Calculated properties

| formula | symmetry | functional | remark | alloy formation enthalpy from the P-3m1 parent compounds Ac$_2$PH$_2$Br and Ac$_2$AsH$_2$Br [meV per atom] |
|---|---|---|---|---|
| Ac$_4$AsPH$_4$Br$_2$ | C2/m | HSE06 | doubtful: it includes the strain energy of another functional's geometry | 1.372 |